Simulation summary

r2SCAN predicts that orthorhombic ScHfW₃C₅ (Pmma) has a net magnetization of 0.00 μ_B/atom.
r2SCAN predicts that orthorhombic TiBeSi (Pnma) has a net magnetization of 0.00 μ_B/atom.
r²SCAN+rVV10 gives cubic Be₃W₃H₁₆C₄O₁₂ (P-43n) a net magnetization of 0.00 μ_B/atom.
Experiment gives FePd3 (Pm-3m) a saturation moment per atom of 1.1 μB (Cu3Au type, atomically ordered, low temperature). r2SCAN gives L12 FePd3 (Pm-3m) a net magnetization of 1.11 μ_B/atom.
r²SCAN+rVV10 gives tetragonal Li₂Cd₂PCl₃ (P-4m2) a net magnetization of 0.00 μ_B/atom.
r2SCAN predicts that orthorhombic Rh₂Au₂Hg₂Cd₃ (Cmmm) has a net magnetization of 0.00 μ_B/atom.
r2SCAN predicts that orthorhombic hafnium silicate (Cmcm) has a net magnetization of 0.00 μ_B/atom.
r2SCAN predicts that Ni4GeSi7 (P-43m) has a net magnetization of 0.00 μ_B/atom.
r2SCAN predicts that orthorhombic La₂OTe₂ (Ibam) has a net magnetization of 0.00 μ_B/atom.
HSEsol predicts that Zn30PtTe24S5 (C2) has a net magnetization of 0.00 μ_B/atom.
r2SCAN gives monoclinic Li₂In₃Zr₁₀N₁₅ (C2) a net magnetization of 0.00 μ_B/atom.
r2SCAN predicts that tetragonal La₄O₅Te (I-4m2) has a net magnetization of 0.00 μ_B/atom.